Simulation summary

| Crystal | Space group | Case | Method | Remark | E_form [eV] |
|---|---|---|---|---|---|
| Mo₃Nb₂ | R3̄m | neutral molybdenum vacancy (next to 4 Mo and 4 Nb), supercell of 35 atoms, under niobium-rich conditions | optPBE-vdW | doubtful: it includes the strain energy of another functional's geometry | 3.4 |
| ZnPt₂CaSi | P4/nmm | neutral silicon vacancy, 30-atom simulation cell, with respect to the elemental phases | optB88-vdW | doubtful: it includes the strain energy of another functional's geometry | 1.7 |
| ordered Ba₀.₈₇₅Ca₀.₁₂₅ | Fm3̄m | neutral barium vacancy (next to 10 Ba and 2 Ca), supercell of 32 atoms, under barium-rich conditions | HSE | doubtful: it includes the strain energy of another functional's geometry | 1.0 |
| Al₅InSb₆ | Pm | neutral antimony vacancy (site 2 of 6), 24-atom simulation cell, with respect to the elemental phases | LDA | doubtful: it includes the strain energy of another functional's geometry | 3.1 |